Computed values

At the r2SCAN level, the (110) surface of ScIn (P4/mmm) shows a work function of 3.82 eV.
At the r2SCAN level, β-mercuric chromate shows a r2SCAN electronic dielectric constant of 4.66.